Computed values

Formula	Space group	Theory	net magnetization [μB/atom]	observed
NiPdF6	Fm-3m	r²SCAN+U	0.00	NiPdF6 (phase not stated): saturation moment per atom = 0.177 μB (4.2 K)